Relaxed structures from a DFT study of a free-standing (001) film of 6 cation layers cut from polar orthorhombic (Pca21) HfO2; polar axis c, 1×2 cell, with 2 × (OH⁻ added on the positive face and H⁺ added on the negative face), doped with 1 Y for Hf and 1 interstitial H per 52 Å² cell

They can include metastable forms, forms that only their symmetry keeps from distorting, and reference structures, such as a clean host or a free molecule. Many lattices were held, and may come from another functional. Learned potentials proposed many of the starting structures, and made any amorphous part.

A film (5 H, 23 Hf, 50 O and 1 Y atoms), relaxed in r2SCAN+rVV10:
79
Lattice="5.0147 0 0 0 10.4495 0 0 0 30" pbc="T T F"
H 1.466 1.93 7.016
O 2.087 1.298 7.407
O 2.636 4.152 7.448
H 3.398 4.77 7.399
O 4.599 5.989 8.076
O 0.537 8.612 8.155
O 0.229 3.22 8.294
O 4.307 0.611 8.7
Hf 3.463 2.458 8.7
Hf 1.131 4.909 8.746
Hf 1.121 10.415 8.791
Hf 3.986 7.692 8.895
O 2.309 6.51 9.734
O 2.713 9.161 9.762
O 2.114 1.346 10.008
O 2.627 3.876 9.983
O 0.358 4.637 10.674
O 4.648 7.205 10.674
O 0.419 9.812 10.734
O 4.446 2.112 10.815
Hf 3.646 0.262 11.114
Hf 3.568 5.368 11.203
Hf 1.453 8.06 11.156
Hf 1.256 2.804 11.292
O 2.291 6.603 12.382
O 2.774 9.208 12.376
O 2.247 1.352 12.478
O 2.676 3.994 12.472
O 4.591 0.648 13.119
O 4.579 5.873 13.081
O 0.454 8.473 13.076
O 0.376 3.276 13.185
Hf 3.635 2.416 13.707
Hf 1.314 5.081 13.744
Hf 3.712 7.67 13.69
Hf 1.324 10.272 13.671
O 2.703 3.812 14.933
O 2.245 6.562 14.939
O 2.247 1.23 14.999
O 2.729 9.113 14.961
O 4.657 7.224 15.519
O 0.482 4.587 15.585
O 0.354 9.781 15.559
O 4.547 1.958 15.675
Hf 1.34 8.04 16.145
Hf 3.629 0.14 16.22
Hf 1.322 2.824 16.178
Y 3.636 5.379 16.258
O 2.628 3.908 17.537
O 2.191 1.372 17.55
O 2.591 9.233 17.623
O 2.139 6.595 17.746
O 4.625 0.631 18.026
O 0.285 3.468 18.05
O 0.159 8.366 17.957
H 0.662 7.694 18.449
Hf 3.677 2.421 18.574
Hf 1.295 0.088 18.972
Hf 1.369 4.964 18.981
Hf 3.37 7.799 19.031
O 4.62 6.047 19.178
O 2.846 3.758 19.938
O 2.772 1.235 20.049
O 2.229 9.144 20.212
O 4.703 8.751 20.331
O 2.333 6.466 20.461
O 0.289 1.133 20.599
O 0.48 4.043 20.773
Hf 3.882 5.181 21.269
Hf 1.832 2.606 21.357
Hf 3.841 10.239 21.472
Hf 1.091 8.053 21.708
O 4.892 6.583 22.252
O 2.909 3.908 22.431
O 2.439 0.97 22.596
O 2.863 8.587 22.647
O 0.333 9.655 22.627
H 1.717 0.376 22.917
H 3.525 7.965 22.984
